First-principles data

Crystal  Case  Method  Remark  Oxygen-17 hyperfine interaction tensor eigenvalue closest to zero [MHz]  Principal component of A(¹⁷O) with the second-largest magnitude [MHz]  ¹⁷O HFC principal value A_ii (greatest in magnitude) [MHz]  Core-polarization contribution to the ¹⁷O isotropic hyperfine coupling constant [MHz]
α-Al2O3  nickel in an interstitial position, charge -1, spin 1/2, about C1 symmetry, nucleus: O with 4 Al at 1.81 to 2.01 Å and 1 Ni at 2.22 Å, 2.22 Å from the atom with the most spin  HSE06  this charge is never the stable one  -195  -196  -228  5.62